| formula | case | method | remark | a-axis high-frequency permittivity ε∞ | bb component of the electronic dielectric tensor | clamped-ion dielectric constant in the c direction |
|---|---|---|---|---|---|---|
| Ruddlesden-Popper Sr₂TiO₄ supercell (4 f.u.) in which Zr replaces 2 of the Ti atoms | lowest arrangement found, stress-free, space group P21/c, the ideal Ruddlesden-Popper cell's axes a ≤ b | LDA | the same calculation in PBEsol on the r2SCAN+rVV10 structure missed its lab check | 4.62 | 4.62 | 4.53 |
| rutile TiO₂ with 1 Ti replaced by Al and 1 interstitial hydrogen in a supercell of 8 formula units | (101) film strained to lattice-match RuO₂, minimum-energy configuration among those sampled, P1 space group, ideal rutile coordinate system | LDA | the same calculation in PBEsol on the r2SCAN+rVV10 structure missed its lab check; for one orientation of the dopants | 6.80 | 6.51 | 7.61 |
| Sr-site-substituted SrTiO₃ in the perovskite structure (4 Ba per 8 f.u.) | one quasi-random cell, (001) film at -2% biaxial strain, space group P42mc, pseudocubic axes a ≤ b | PBEsol on r²SCAN+rVV10 geometries | this method missed its lab check; for one orientation of the dopants | 6.24 | 6.24 | 5.44 |
| rutile TiO₂ supercell (8 formula units) containing 1 oxygen vacancy and 2 Al substituting for Ti | (101) film strained to lattice-match IrO₂, minimum-energy configuration among those sampled, P1 space group, ideal rutile coordinate system | LDA | the same calculation in PBEsol on the r2SCAN+rVV10 structure missed its lab check | 5.72 | 5.58 | 6.56 |
| TiO₂ in the rutile structure | (100) film at 0% biaxial strain, space group P42/mnm, the ideal rutile cell's axes | LDA | the same calculation in PBEsol on the r2SCAN+rVV10 structure missed its lab check | 7.44 | 7.44 | 8.87 |
| Zn-doped anatase TiO₂ with 1 Zn substituting for Ti and 1 oxygen vacancy per 8 formula units | stress-free Cm phase, most stable arrangement tested, ideal anatase frame with a ≤ b | LDA | the same calculation in PBEsol on the r2SCAN+rVV10 structure missed its lab check | 6.23 | 5.42 | 5.70 |
| anatase TiO2 with 2 Al for Ti and 1 O vacancy in 8 formula units | lowest arrangement found, (001) film at -2% biaxial strain, space group P-1, the ideal anatase cell's axes a ≤ b | PBEsol | the same calculation in PBEsol on the r2SCAN+rVV10 structure missed its lab check; the anatase cell is partly reconstructed; functionals give different forms of the anatase cell; its symmetry isn't settled | 5.58 | 5.60 | 5.63 |
| perovskite SrTiO3 with 1 Zr for Ti in 4 formula units | (001) film at -2% biaxial strain, space group P4, pseudocubic axes a ≤ b | PBEsol on r²SCAN+rVV10 geometries | this method missed its lab check; for one orientation of the dopants | 5.74 | 5.74 | 5.42 |